DFT results

1. rhombohedral Hg2SbP [R3m]: r2SCAN+rVV10 total DOS at the Fermi energy calculated with SOC 0.34 per eV per atom
2. orthorhombic Y3Au2Ga9 [Immm]: r2SCAN total DOS at the Fermi energy calculated with SOC 0.28 per eV per atom
3. orthorhombic TlCuZrTeS2 [Cmcm]: r2SCAN+rVV10 total DOS at the Fermi energy calculated with SOC 0.09 per eV per atom
4. monoclinic PdPt4B [C2/c]: r2SCAN total DOS at the Fermi energy calculated with SOC 0.68 per eV per atom
5. ScPt5As [P4/mmm]: r2SCAN total DOS at the Fermi energy calculated with SOC 0.16 per eV per atom
6. tetragonal Cu3SnS4: r2SCAN total DOS at the Fermi energy calculated with SOC 0.49 per eV per atom
7. HfNiGa [P-62c]: r2SCAN total DOS at the Fermi energy calculated with SOC 0.35 per eV per atom
8. La2RhGa4Sn2 [I4/mmm]: r2SCAN total DOS at the Fermi energy calculated with SOC 0.42 per eV per atom